[r2SCAN] ZrPtSi2(010) surface (Pmc21), 20.8-Å-thick slab (remark: doubtful: it includes the strain energy of another functional's geometry): γ_surf = 2.44 J m-2
[PBE] NbV2Si6 (C222), (001) surface, 19.3 Å film: γ_surf = 2.18 J m-2
[PBEsol] CaMn2Ge2(100) surface (I4/mmm), 3.9-Å-thick slab: γ_surf = 1.59 J m-2
[PBEsol] alpha-Ga2O3(0001) surface, 9.0-Å-thick slab: γ_surf = 1.11 J m-2
[rev-vdW-DF2] W2GeSi3 (Amm2), (010) surface, 4.6 Å film (remark: doubtful: it includes the strain energy of another functional's geometry): γ_surf = 2.22 J m-2
[SevenNet-l3i5 (machine-learned potential)] GaAl2P2As(100) surface (Imm2), 11.7-Å-thick slab: γ_surf = 0.77 J m-2
[PET-OMat-S (machine-learned potential)] TiMoSi4 (F222), (110) surface, 6.1 Å film: γ_surf = 2.34 J m-2
[SevenNet-0 (machine-learned potential)] ScHgGaO4(11-20) surface (R3m), 5.0-Å-thick slab: γ_surf = 0.44 J m-2
[PET-OMAD-S (machine-learned potential)] lautite (CuAsS) (Pnma), (010)-oriented surface, 3.8-Å-thick slab: γ_surf = 0.41 J m-2
[PBEsol] CdHgSTe (P3m1), (11-20) surface, 4.5 Å film (remark: doubtful: it includes the strain energy of another functional's geometry): γ_surf = 0.15 J m-2
[LDA] tetragonal WSi2(001) surface (I4/mmm), 11.8-Å-thick slab (remark: doubtful: it includes the strain energy of another functional's geometry): γ_surf = 2.83 J m-2
[PET-MAD-S 1.6 (machine-learned potential)] Ti2CN(10-10) surface (P-3m1), 10.4-Å-thick slab: γ_surf = 2.71 J m-2